calcium magnesium nitride (P3̄m1) by DFT-r2SCAN -> E_f -1.0 eV atom⁻¹
TaPt5Si (P4/mmm) by DFT-r2SCAN -> E_f -0.7 eV atom⁻¹
Lu₃YO₆ (lutetium yttrium oxide) (R3) by DFT-r2SCAN -> E_f -3.8 eV atom⁻¹
iron metagermanate (C2/m) by DFT-r2SCAN -> E_f -1.6 eV atom⁻¹